Calculated properties

* TiSiO4 [I-4m2]: RPA@r2SCAN formation energy -3.0 eV per atom
* Hf1 S5 Se1 Zr2 [Cm]: LDA (remark: doubtful: it includes the strain energy of another functional's geometry) formation energy -1.6 eV per atom
* As1 In5 N2 Sb2 [R3m]: r2SCAN formation energy 0.1 eV per atom
* Mn1 O6 S1 Sr2 [Fm-3m]: r2SCAN (remark: not the ground state) formation energy -2.2 eV per atom
* C1 Hf2 N3 Zr2 [Cmmm]: GAM formation energy -0.9 eV per atom
* ordered Sn0.5Si0.5Pb3 [P3m1]: HSE06 formation energy 0.3 eV per atom
* Pd3 Rb2 Se4 [Fmmm]: HSE06 formation energy -0.9 eV per atom
* Ge1 Ni2 Ru2 Si1 [P4mm]: PBEsol formation energy -0.3 eV per atom
* Ag2 Cd1 S4 Sn1 [I-42m]: TM formation energy -0.3 eV per atom; vs expt.: Ag2 Cd1 S4 Sn1 (phase not stated): formation enthalpy -383.3 kJ/mol (298 K)
* Ca1 Pt2 Sn1 Ti1 [I-4m2]: r2SCAN+SOC formation energy -0.9 eV per atom
* Ca6 S4 Se1 Te1 [C2]: r2SCAN+D3(BJ)-ATM formation energy -2.4 eV per atom
* Nb1 Rb1 Te3 [Cmc21]: r2SCAN formation energy -0.8 eV per atom
* In1 Na1 S2 [R3m]: PBEsol formation energy -0.9 eV per atom
* Al1 Ba2 Ga1 Sn2 Zn4 [Amm2]: LDA (remark: doubtful: it includes the strain energy of another functional's geometry) formation energy -0.4 eV per atom
* Cs2HfF6 (cesium hexafluorohafnate) [P-3m1]: r2SCAN-L formation energy -3.6 eV per atom
* ordered Zn0.5Cd0.5Se [Cm]: PET-MAD-S 1.6 (machine-learned potential) formation energy -0.8 eV per atom